PBEsol on r2SCAN+rVV10 geometries run on ferroelectric orthorhombic (Pca2_1) HfO2 (001) film sandwiched between short-circuited LaO-terminated LaNiO3(001) electrodes, 8-cation-plane film, cubic perovskite LaNiO3 lattice-matched to the film, atomically abrupt single-domain model, cubic fluorite (Fm-3m) reference for P (remark: not checked against measurements; the electrode is strained by up to 6.6%; an electrode reconstructed) finished: Ez in the film (+z along the out-of-plane polarization) = -1.8 MV/cm